Computed values

on Ru(10-15), the step Ru(cyclo-CCHCHCHCH)(C<sub>2</sub>H<sub>5</sub>)(CO)<sub>2</sub>(a) → Ru(C<sub>2</sub>H<sub>5</sub>)(CO)<sub>2</sub>(a) + cyclo-CCHCHCHCH(a) was studied in RPBE//rev-vdW-DF2 (remark: this method puts whole depositions too far uphill), where its reaction energy (each species adsorbed separately) equals -0.95 eV. Within rev-vdW-DF2, the reaction Me-amd* → CH3CNCH3* + CH3N* on Al-terminated RuAl(100) (Me-amd: N,N'-dimethylacetamidinate) (remark: not checked against measurements) is found to have a reaction energy (each species adsorbed separately) of 0.78 eV. MoO<sub>2</sub>Cl<sub>2</sub>* + B* -> MoO<sub>2</sub>Cl* + BCl* on Mo (321) was studied in rev-vdW-DF2 (remark: this method puts whole depositions too far uphill), where its reaction energy (each species adsorbed separately) equals 0.10 eV. Within rev-vdW-DF2, CH<sub>3</sub>NC(CH<sub>3</sub>)N* + O* -> CH<sub>3</sub>C(N)NCH<sub>2</sub>* + OH* on Cu (111) (remark: not checked against measurements) is found to have a reaction energy (each species adsorbed separately) of 0.21 eV.